Formula; System; Method; Remark; Result
the reaction Ru(C2H5)Cp(CO)2* → Ru(CH3CH)Cp(CO)2* + H* on Ru(0001) precovered with 5.0 O per nm²; 1.59 nm² cell; harmonic transition-state theory on r²SCAN+rVV10//rev-vdW-DF2; "the same calculation in rev-vdW-DF2 missed its lab check on clean surfaces' barriers; may be too fast, as any rise to the separated fragments isn't counted"; "log10 of the forward rate constant in s⁻¹ (200 °C) 9.4; log10 of the forward rate constant in s⁻¹ (300 °C) 9.9; log10 of the forward rate constant in s⁻¹ (400 °C) 10.3; log10 of the reaction probability per collision from the gas (300 °C, if the layer doesn't block it) 0.0"
C2H4* dissociation to CH2CH* + H* at the (110) surface of molybdenum; -; harmonic transition-state theory on rev-vdW-DF2; this method missed its lab check on barriers; "log10 of the forward rate constant in s⁻¹ (200 °C) 9.8; log10 of the forward rate constant in s⁻¹ (300 °C) 10.4; log10 of the forward rate constant in s⁻¹ (400 °C) 10.9; log10 of the backward rate constant in s⁻¹ (300 °C, per site at unit coverages) 5.1; log10 of the reaction probability per collision from the gas (300 °C) 0.0"